Simulation summary

- the reaction BH2OC(CH3)(CHC(CH3)(O))* → BHOC(CH3)(CHC(CH3)(O))* + H* on Ru(0001): RPBE//rev-vdW-DF2 (remark: not checked against measurements) ΔE of reaction with adsorbates at infinite separation -0.23 eV